First-principles data

According to r²SCAN ΔSCF on r²SCAN+rVV10 geometries, a C atom (bonded to 3 H and C; 1.6 Å above the adsorbate-free surface's top heavy atom) of intact adsorbed ZnEt2 on hydroxylated monoclinic HfO<sub>2</sub>(-111) surface (2.3 terminal OH/nm², 2.3 bridging OH/nm²) (θ = 0.76 nm⁻²) (remark: its lab check passed, but had no case like this) has a core-level C 1s binding energy (from the vacuum level of the adsorbate-free surface, calibrated to one measured line) of 289.48 eV. According to GGA-PBEsol, the surface step with line direction [001] on the (110) plane of elemental tantalum in Im-3m (unreconstructed, monatomic step, from vicinal (750), terrace width 13.9 Å) (remark: such dipoles came out smaller than the few measured ones) has a step dipole moment per period (positive if it lowers the work function) of 0.455 D. At the r²SCAN molecular dynamics level, a recoiling Si atom in Si in Fd-3m (bonded to 4 Si, 144-atom cell at 0 K, kicked along [0.33 0.32 1], 30° from pointing at a bonded neighbour, on a line that passes 1.2 Å from the Si atom 2.0 Å ahead) (remark: not checked against measurements; may be too low, as the damage wasn't relaxed; from the kinematics of one head-on collision with a free atom) shows a minimum Xe ion energy to give the threshold recoil (for any lasting damage) of 40.8 eV and a minimum electron energy to give the threshold recoil (for any lasting damage) of 245 keV. At the HSE level, 1T-platinum ditelluride (crystal structure from r2SCAN) (remark: without dispersion, so weakly bound layers or chains may lie too far apart) shows a ballistic conductance per area (across the (0001) plane) of 0.295 ×10¹⁵ S/m², a ballistic conductance per area (across the (10-10) plane) of 0.268 ×10¹⁵ S/m², a ballistic conductance per area (across the (11-20) plane) of 0.270 ×10¹⁵ S/m² and a ballistic conductance per area (across the (10-11) plane) of 0.273 ×10¹⁵ S/m². At the PBE0-D3(BJ) on r²SCAN+rVV10 geometries level, the reaction Si-OH + H2 → Si-H + H2O of one molecule with one Si-OH bond in SiO<sub>2</sub> glass with six Si atoms per OH group (represented by Si<sub>36</sub>O<sub>75</sub>H<sub>6</sub>) (for one reaction site picked to give a low-energy transition state, where O joining 1 H and 1 Si at 118° is displaced from Si bonded to 4 O, breaking a 1.62 Å bond) (remark: the glass is a bond-switching model) shows a calculated gap of the cell at Γ (before the molecule comes) of 8.32 eV, a calculated gap of the cell at Γ (with the molecule beside it, before it reacts) of 8.26 eV, a calculated gap of the cell at Γ (at the transition state) of 7.00 eV and a calculated gap of the cell at Γ (in the product) of 8.40 eV. At the CCSD(T)//ωB97X-D3(BJ) level, the gas-phase dissociative electron attachment e⁻ + SiCl2(OH2) → SiCl(OH2)⁻ (as loosely held pieces) + Cl (remark: not checked against measurements) shows a thermochemical threshold energy at 0 K of 3.19 eV. According to HSE06 on r²SCAN geometries, an O atom (bonded to 3 In; 3.29 Å from the defect) at an O vacancy (charge +2; the missing O was bonded to 4 In; nearest metals In at 2.1 Å, In at 2.3 Å, In at 2.7 Å, In at 2.9 Å and In at 3.2 Å) in amorphous 10:1:1 indium-gallium-zinc oxide (remark: such values missed their lab check; a learned potential made the glass) has a quadrupole coupling C_Q of ¹⁷O of 4.52 MHz. According to r²SCAN with semicore states, an In atom (bonded to 5 O at 1.99 to 2.40 Å) in amorphous 4:1:1 indium-gallium-zinc oxide (undefected host, quenched structure no. 2) (remark: such values missed their lab check, which had only other elements; a learned potential made the glass) has a quadrupole coupling C_Q of ¹¹⁵In of 376 MHz.